Computed values

Task: estimate the PBEsol result for Ag6Pd (space group R-3).
Answer: lowest optical phonon frequency at Γ (imaginary shown as negative) 97.66 cm-1

Task: estimate the CHGNet 0.3.0 (machine-learned potential) result for Sr₂ScFe₃O₉ (space group P-3m1, #164).
Answer: lowest optical phonon frequency at Γ (imaginary shown as negative) -298.9 cm-1

Q: What does PET-OMat-S (machine-learned potential) give for TaVNi₄ (space group Pmmn, #59)?
A: The lowest optical phonon frequency at Γ (imaginary shown as negative) is 93.65 cm-1.

Q: What does PBEsol give for K₂TiWN₄ (space group I-4, #82)?
A: The lowest optical phonon frequency at Γ (imaginary shown as negative) is 76.51 cm-1, the average ε_∞ is 6.532, the mean long-wavelength refractive index is 2.556 and the birefringence (n_e − n_o) is 0.062.